cubic SrO(100)/monoclinic AlNbO$_4$(001) heterojunction by r2SCAN+rVV10 with HSE06 band edges -> barrier height for holes going from SrO to AlNbO$_4$ 1.97 eV, barrier height for electrons going from AlNbO$_4$ to SrO 1.63 eV
monoclinic Ca$_3$V$_2$O$_8$(100)/rhombohedral GeTe(11$\bar{2}$0) heterojunction by r2SCAN+rVV10 with HSE06 band edges -> barrier height for holes going from Ca$_3$V$_2$O$_8$ to GeTe -4.05 eV, barrier height for electrons going from GeTe to Ca$_3$V$_2$O$_8$ 0.245 eV
orthorhombic CaSO$_4$(010)/monoclinic LaVO$_4$(001) heterojunction by r2SCAN+rVV10 with HSE06 band edges -> barrier height for holes going from CaSO$_4$ to LaVO$_4$ -0.397 eV, barrier height for electrons going from LaVO$_4$ to CaSO$_4$ 2.70 eV
rhombohedral Al$_2$O$_3$(0001)/cubic InP(111)B heterojunction by r2SCAN+rVV10 with HSE06 band edges -> barrier height for holes going from Al$_2$O$_3$ to InP -2.47 eV, barrier height for electrons going from InP to Al$_2$O$_3$ 4.35 eV
rock-salt NaI(110)/rhombohedral RbLaO$_2$(10$\bar{1}$4) heterojunction by r2SCAN+rVV10 with HSE06 band edges -> barrier height for holes going from NaI to RbLaO$_2$ -0.922 eV, barrier height for electrons going from RbLaO$_2$ to NaI -1.20 eV
cubic Na$_2$S(111)/cubic InSb(111)A heterojunction, lattice match 2 by r2SCAN+rVV10 with HSE06 band edges -> barrier height for holes going from Na$_2$S to InSb -2.31 eV, barrier height for electrons going from InSb to Na$_2$S 1.19 eV
tetragonal ZrO$_2$(101)/rhombohedral InSe(0001) heterojunction by r2SCAN+rVV10 with HSE06 band edges -> barrier height for holes going from ZrO$_2$ to InSe -2.20 eV, barrier height for electrons going from InSe to ZrO$_2$ 2.36 eV
tetragonal KAgO(101)/monoclinic ScAl$_3$N$_4$(010) [wurtzite (11-20)] heterojunction by r2SCAN+rVV10 with HSE06 band edges -> barrier height for holes going from KAgO to ScAl$_3$N$_4$ -0.229 eV, barrier height for electrons going from ScAl$_3$N$_4$ to KAgO -2.31 eV
tetragonal CaMoO$_4$(112)/monoclinic YNbO$_4$(22$\bar{1}$) heterojunction, lattice match 2 by r2SCAN+rVV10 with HSE06 band edges -> barrier height for holes going from CaMoO$_4$ to YNbO$_4$ -0.566 eV, barrier height for electrons going from YNbO$_4$ to CaMoO$_4$ -0.930 eV
cubic NaCl(100)/cubic BaO(100) heterojunction by r2SCAN+rVV10 with HSE06 band edges -> barrier height for holes going from NaCl to BaO -2.11 eV, barrier height for electrons going from BaO to NaCl 1.35 eV
cubic ZnGa$_2$O$_4$(100)/chalcopyrite MgGeP$_2$(001) heterojunction by r2SCAN+rVV10 with HSE06 band edges -> barrier height for holes going from ZnGa$_2$O$_4$ to MgGeP$_2$ -3.26 eV, barrier height for electrons going from MgGeP$_2$ to ZnGa$_2$O$_4$ -0.927 eV
monoclinic SrAl$_4$O$_7$(100)/grossite CaAl$_4$O$_7$(100) heterojunction by r2SCAN+rVV10 with HSE06 band edges -> barrier height for holes going from SrAl$_4$O$_7$ to CaAl$_4$O$_7$ 0.240 eV, barrier height for electrons going from CaAl$_4$O$_7$ to SrAl$_4$O$_7$ -0.0478 eV
hexagonal BeO(10$\bar{1}$0)/orthorhombic SrBi$_2$Ta$_2$O$_9$(110) heterojunction by r2SCAN+rVV10 with HSE06 band edges -> barrier height for holes going from BeO to SrBi$_2$Ta$_2$O$_9$ -0.699 eV, barrier height for electrons going from SrBi$_2$Ta$_2$O$_9$ to BeO 5.16 eV
orthorhombic SrZnO$_2$(001)/hexagonal MoSe$_2$(0001) heterojunction by r2SCAN+rVV10 with HSE06 band edges -> barrier height for holes going from SrZnO$_2$ to MoSe$_2$ -1.37 eV, barrier height for electrons going from MoSe$_2$ to SrZnO$_2$ 1.08 eV
cubic BaSnO$_3$(100)/cubic LaP(100) heterojunction by r2SCAN+rVV10 with HSE06 band edges -> barrier height for holes going from BaSnO$_3$ to LaP -3.00 eV, barrier height for electrons going from LaP to BaSnO$_3$ -0.494 eV
P63/mmc MoSe2(0001) on F-43m BeTe(110) by r2SCAN+rVV10 with HSE06 band edges -> barrier height for holes going from MoSe$_2$ to BeTe 0.164 eV, barrier height for electrons going from BeTe to MoSe$_2$ -0.818 eV